Computed values

According to r²SCAN+rVV10, a Cl atom (in Cl3OW; bonded to W) of reacted WOCl4 (split into Cl3OW (on Mo) and Cl (on Mo)) on bare Mo(110) slab (coverage 0.89 per nm²) (remark: other products may be lower) has a Cl–W bond length of 2.29 angstrom and a height above the topmost non-hydrogen atom of the adsorbate-free surface of 3.9 angstrom.

At the r²SCAN+rVV10 level, a Cl atom (bonded to W) of intact adsorbed WOCl4 on bare Ir(111) slab (coverage 0.98 per nm²) (remark: partly dissociated, with a bond stretched by over 18%; at best metastable, as a reacted form is lower) shows a Cl–W bond length of 2.29 angstrom and a height above the topmost non-hydrogen atom of the adsorbate-free surface of 4.5 angstrom.